When Sn_Be in zinc-blende beryllium selenide (space group F-43m) (1 in 16) is calculated with DFT (r2SCAN), the energy of substitution is 3.75 eV.
When Ge_B in SrInB2O6 (space group R-3) (1 in 8) is calculated with v2-sregTM, the density of electronic states g(E) within roughly 0.4 eV on either side of the Fermi level is 0.439 states/eV per atom.
When the (100) surface of Sc2Ru3Al (space group Cmmm) (10.8 Å film) is calculated with hybrid DFT (HSE06), the density of electronic states g(E) within roughly 0.2 eV on either side of the Fermi level is 0.519 states/eV per atom.
We ran DFT (r2SCAN) on Y3Rh2Au3 (10-10) (space group P-62m) (12.3 Å film) and found that its work function Φ is 3.42 eV.
When PrAlH6 (11-20) (space group R-3m) (9.4 Å film) is calculated with hybrid DFT (HSE06), the CBM depth below vacuum is 3.06 eV.
When HfNb2Sb (001) (space group Cmcm) (5.3 Å film) is calculated with r2SCAN+SOC, the work function Φ is 3.79 eV.
When a neutral Cl vacancy in Al2Te2ClBr (space group Cm) (36-atom cell) is calculated with rVV10 (remark: doubtful), the theoretical largest Eg near the Fermi energy is 0.782 eV.
We ran vdW-DF3-opt1 on the (11-20) surface of Ta2NbCN2 (space group P3m1) (8.9 Å film) (remark: doubtful: it includes the strain energy of another functional's geometry) and found that its surface formation energy is 3.24 J/m².
When Mg_Cu (site 1 of 2) in Cu2ZnSnO4 (space group Pmm2) (1 in 8) is calculated with rVV10 (remark: doubtful), the energy of substitution is -4.04 eV.
We ran DFT (r2SCAN) on S_O (site 1 of 2) in MgAl2TiO6 (space group R3) (1 in 24) (remark: doubtful: the cell isn't fully relaxed) and found that its energy of substitution is 5.52 eV.
When V2Pt3Se5Te5 (space group Cm) is calculated with rVV10, the volume is 24.2 Å³ per atom.
We ran DFT (PBEsol) on CoCu6Al (space group R-3m) and found that its lowest ω_opt(Γ) (< 0 if imaginary) is 96.21 1/cm.
We ran DFT (r2SCAN) on Ti2MnPd9 (space group P4/mmm) and found that its unit-cell parameter a is 3.894 angstrom and its unit cell dimension c is 11.72 angstrom.
We ran DFT (r2SCAN) on a neutral Ni vacancy in Mo7Ni (space group Im-3m) (32-atom cell) and found that its mean outward relaxation of the nearest neighbours around the defect is -0.043 angstrom and its maximum host-atom displacement is 0.043 angstrom.
When La3Bi2S (11-20) (space group P-3m1) (4.5 Å film) is calculated with r2SCAN+SOC (remark: doubtful: it includes the strain energy of another functional's geometry), the surface formation energy is 0.80 J/m².
We ran DFT (PBEsol) on H_O (site 5 of 5) in α-nickel(II) molybdate (space group C2/m) (1 in 16) and found that its energy of substitution is 3.39 eV.
We ran DFT (PBEsol) on LuMn2C2 (space group Fddd) and found that its E_form is -0.39 eV atom⁻¹.
When lithium hexafluorotitanate (space group P-31m) is calculated with SevenNet-0 (machine-learned potential), the bulk elastic modulus is 56 GPa.
When MgZr2Sn (space group I4/mmm) is calculated with WC, the density of electronic states g(E) within roughly 0.2 eV on either side of the Fermi level is 0.619 states/eV per atom and the Fermi-surface average of vF is 4.180 10⁵ m/s.
When a free-standing 2D crystal of W2Mo3S5Se5 (space group Cm) (1 layer) is calculated with r2SCAN+D3(BJ), the cleavage energy Ecl is 0.45 J/m².
We ran rVV10 on Au substituting for Mg in Mg2VO4 (space group Fd-3m) (1 in 8) and found that its density of electronic states g(E) within roughly 0.4 eV on either side of the Fermi level is 0.331 states/eV per atom, its spin polarization near the Fermi level is 93.83 %, its cell spin magnetic moment is 3.001 μ_B and its maximum local spin moment is 0.728 μ_B.
We ran DFT (PBEsol) on neutral H_i in Ge2Si5C (space group Amm2) (32-atom cell, from the pure elements) and found that its formation energy E_f is -1.09 eV.
When a free-standing 2D crystal of InSb2Se is calculated with hybrid DFT (HSE06), the density of electronic states g(E) within roughly 0.4 eV on either side of the Fermi level is 0.381 states/eV per atom.
When Au6Ag2In (space group C2/m) is calculated with DFT (PBEsol), the volume is 17.3 Å³ per atom.
When MgLaPd2Al (100) (space group P4/nmm) (8.5 Å film) is calculated with DFT (r2SCAN), the surface formation energy is 1.09 J/m².
We ran MACE-MPA-0 (machine-learned potential) on palladium monoselenide (space group P4_2/mmc) and found that its E_form is -0.36 eV atom⁻¹.
We ran BEEF-vdW on Ga_Al (site 1 of 3) in Y2IrPt3Al4 (space group P-4m2) (1 in 16) and found that its density of electronic states g(E) within roughly 0.4 eV on either side of the Fermi level is 0.551 states/eV per atom.
When MgIn2GeN4 (space group I-42m) is calculated with DFT (r2SCAN), the theoretical largest Eg near the Fermi energy is 1.242 eV and the theoretical E_LUMO − E_HOMO is 1.242 eV.
When Fe2Al (110) (space group I4_1/amd) (6.3 Å film) is calculated with hybrid DFT (HSE06) (remark: doubtful: it includes the strain energy of another functional's geometry), the surface formation energy is 2.06 J/m².
When the (100) surface of Ga5N2P2As (space group Imm2) (7.3 Å film) is calculated with hybrid DFT (HSE06), the surface formation energy is 0.78 J/m².
When Pd15SeTe16 (space group P-3m1) is calculated with DFT (r2SCAN), the density of electronic states g(E) within roughly 0.4 eV on either side of the Fermi level is 0.521 states/eV per atom.
When the (100) surface of Mg2LaZn4 (space group I4/mmm) (10.4 Å film) is calculated with DFT (PBEsol), the work function Φ is 4.14 eV.